DFT results

Calculations on Au at the Ni position in Co1 Ni1 in P-6m2 (12.5% Au substitution) with optPBE-vdW yield a density of electronic states g(E) within roughly 0.4 eV on either side of the Fermi level of 1.176 states/eV per atom, a spin polarization near the Fermi level of -71.01 %, a net spin magnetic moment per cell of 17.6 μB and a maximum local spin moment of 1.661 μB.